formula, case, theory, remark, ¹⁷O NMR quadrupolar coupling parameter C_Q [MHz], electric field gradient asymmetry parameter
low-density a-InGaZnO4 (ρ = 5.24 g/cm³), "O atom (bonded to 2 Ga and 1 Zn; 3.11 Å from the defect) at an O vacancy holding one H (charge +1; as H on metal; the missing O was bonded to 2 In, 1 Ga and 1 Zn; nearest metals Ga at 1.8 Å, Zn at 2.0 Å, In at 2.5 Å, In at 3.1 Å and In at 3.7 Å)", r²SCAN, such values missed their lab check; a learned potential made the glass, 4.69, 0.63